Simulation summary

Task: estimate the RPBE//rev-vdW-DF2 result for the reaction MoCp(CO)* → Mo(CO)* + (Cp)* on Mo(110) (remark: close to its periodic image, so may depend on the cell's size).
Answer: energy barrier for the surface reaction from the adsorbed initial state 0.94 eV

Q: What does RPBE//rev-vdW-DF2 give for the acac* → CH₃CCHC(CH₃)O* + O* reaction on cobalt/silicon-terminated CoSi(100) (acac: acetylacetonate) (remark: the barrier may be too low, as DFT didn't follow the whole path)?
A: The energy barrier for the surface reaction from the adsorbed initial state is 1.07 eV.